{"formula": "SiO2(101) (α-cristobalite, 4.9 single silanols/nm²)", "case": "band of the O-H stretch of hydrogen-bonded OH bonded to Si (one mode per cell) at the reacting site after the step Hf-O-H* + HfCl4 → Hf-O-HfCl3* + HCl (earlier: HfCl4 binds at O-H and loses Cl as HCl, then H2O replaces the grafted group's Cl with OH, releasing HCl (three times)), cell area 1.6 nm²", "xc": "PBEsol", "remark": "not checked against measurements; the product may have lower forms; rough, from few k-points", "IR band intensity per simulation cell (sum over both field directions parallel to the surface) [km/mol]": 1300}
{"formula": "diamond-cubic germanium", "case": "interstitial Si atom (Si_i), BTE-RTA at 300 K, neutral defect density of 1e20 cm^-3", "xc": "r2SCAN + T-matrix and Boltzmann transport", "remark": "this method missed its lab check", "phonon frequency at 50% cumulative lattice thermal conductivity [THz]": 0.89, "MFP below which phonons contribute 50% of the lattice thermal conductivity [nm]": 960}
{"formula": "reaction Ir(Me-amd)(CO)* → Ir(Me-amd)* + CO* on Al/Ir-terminated IrAl(110)", "case": "Me-amd: N,N'-dimethylacetamidinate", "xc": "harmonic transition-state theory on RPBE//rev-vdW-DF2", "200 °C forward rate constant, log10(k/s⁻¹)": -0.2, "300 °C forward rate constant, log10(k/s⁻¹)": 2.1, "400 °C forward rate constant, log10(k/s⁻¹)": 3.7, "300 °C reverse rate constant per site at unit coverages, log10(k/s⁻¹)": -2.0}
{"formula": "H-passivated Si(100)-2×1 with each dimer atom bonded to one H", "case": "MoO2Cl2 adsorbed on a full inhibitor layer of butylphosphonic acid (bound by BuPO3H2 + H* → PC4H10O3* + H2; 5.1 per nm²), supercell area 1.18 nm², p_gas = 10 Pa", "xc": "transition-state theory on r2SCAN+rVV10", "remark": "not checked against measurements; with estimated vibrations", "base-10 logarithm of the equilibrium fractional coverage of the intact adsorbate at 400 °C, without reactions": -9.9}
{"formula": "anatase-phase TiO2", "case": "(001) film clamped to the lattice of CaRuO3, space group I41/amd, the ideal anatase cell's axes a ≤ b", "xc": "r2SCAN+rVV10", "remark": "this method missed its lab check; r2SCAN+rVV10 missed a lab check of how strain shifts anatase's soft mode", "wavenumber of the soft transverse optical phonon polarised along a [cm^-1]": 211, "polar soft-mode frequency ω_SM along b [cm^-1]": 211, "soft-mode frequency along the c axis [cm^-1]": 349, "fractional soft-mode contribution to ε_ion along a": 0.90, "b-axis soft-mode contribution normalized to the b-axis ionic dielectric constant": 0.90, "Δε_soft/ε_ion along c": 1}
{"formula": "the gas-phase ion-pair formation e⁻ + BH(OMe) → B(OMe)⁺ + H⁻ + e⁻", "xc": "CCSD(T)//ωB97X-D3(BJ)", "remark": "not checked against measurements", "0 K thermochemical threshold energy [eV]": 10.60}
{"formula": "orthorhombic ZrSi2 (zirconium disilicide)", "sg": "Cmcm, #63", "case": "antisite Zr on the Si sublattice (Zr_Si), Si 4c site with nearest-neighbor Si at 2.60 Å", "xc": "LAK + defect scattering theory", "remark": "not checked against measurements", "direction-averaged residual resistivity per atomic percent in the dilute limit [μΩ cm per at.%]": 95.4}
{"formula": "H2O_ads + O_ads → 2 OH_ads on the (211) surface of iridium", "xc": "harmonic transition-state theory on rev-vdW-DF2", "remark": "this method missed its lab check on barriers", "log10 of the forward rate coefficient in s⁻¹ per surface site at 200 °C, for unit coverages of the reactants": 9.3, "log10 of the forward rate coefficient in s⁻¹ per surface site at 300 °C, for unit coverages of the reactants": 9.7, "log10 of the forward rate coefficient in s⁻¹ per surface site at 400 °C, for unit coverages of the reactants": 10.0, "300 °C reverse rate constant per site at unit coverages, log10(k/s⁻¹)": 7.1}
{"formula": "RuAl", "sg": "Pm-3m", "case": "in tension along [211], other stresses relaxed", "xc": "r²SCAN", "remark": "run without spin, though a magnetic state lies lower at the highest stress", "lateral strain normal to both the tensile axis and [01-1] at 1% elongation [%]": -0.2, "lateral strain normal to both the tensile axis and [01-1] at 2.5% elongation [%]": -0.5, "lateral strain normal to both the tensile axis and [01-1] at 5% elongation [%]": -0.9, "lateral strain normal to both the tensile axis and [01-1] at 7.5% elongation [%]": -1.3, "lateral strain normal to both the tensile axis and [01-1] at 10% elongation [%]": -1.7, "lateral strain normal to both the tensile axis and [01-1] at 12.5% elongation [%]": -2.0}
{"formula": "amorphous InGaZnO4 quenched at 3 K/ps", "case": "O atom (bonded to 1 In and 2 Ga; to 2 In and 2 Ga without the defect; 3.87 Å from the defect) at interstitial H (charge -1; as a hydroxyl; nearest metals Ga at 2.4 Å, Ga at 2.4 Å, In at 2.6 Å, In at 2.7 Å and In at 2.9 Å)", "xc": "r²SCAN", "remark": "such values missed their lab check; a learned potential made the glass; metals trap two of the electrons, and in HSE06 such forms are almost never as stable as charge +1", "C_Q(¹⁷O) [MHz]": -4.61, "η_Q": 0.77}
{"formula": "fluorite-type ScH2", "sg": "Fm-3m", "case": "r2SCAN structure", "xc": "LAK", "ρ₀λ product (constant mean free path approximation) [×10⁻¹⁶ Ω m²]": 12.7}
{"formula": "atomic Cl adsorbed on β-Si3N4(0001) with 6.0 Si-H and 6.0 NH per nm²", "case": "0.67/nm² coverage", "xc": "r2SCAN+rVV10", "remark": "the gap nearly closes, so it's sensitive to the cell and method", "net atoms-in-molecules (Bader) charge on the adsorbate [e]": -0.65, "vacuum-level change caused by the adsorbate [eV]": 1.04, "adsorbate magnetic moment, Hirshfeld spin analysis, magnitude [μB]": 0.20}
{"formula": "decomposition of adsorbed Al(CH3)2 to adsorbed Al(CH3) and adsorbed CH3 on the Ni(111) surface", "xc": "rev-vdW-DF2", "remark": "this method missed its lab check", "E_TS − E_IS, with the adsorbed reactant as initial state [eV]": 0.02}
{"formula": "Ru(0001) with no preadsorbed species", "case": "band of the in-plane vibration of H bonded to three Ru (the higher in wavenumber of 2 such; one mode per cell) at the reacting site before the step Et* + H* → C2H6 (earlier: C2H6 dissociates at a bond to H), cell area 1.0 nm²", "xc": "rev-vdW-DF2", "remark": "not checked against measurements", "out-of-plane IR intensity per cell [km/mol]": 0.0}
{"formula": "bare NiAl(110)", "case": "C atom (in a molecule with no bond to the surface; bonded to 3 H and C; one of 2 alike) of intact adsorbed Ru(EtCp)2, coverage 1.08 per nm²", "xc": "r2SCAN on r2SCAN+rVV10 geometries", "atoms-in-molecules (AIM) charge on C in the ground state [e]": 0.00}
{"formula": "CH3CH(CH2)CH3 adsorbed on Al-terminated θ-CuAl2(001)", "xc": "optB88-vdW//rev-vdW-DF2", "remark": "the same calculation in rev-vdW-DF2 missed its lab check", "formation energy ΔE_f with respect to gaseous CH4 and H2 [eV]": 1.87}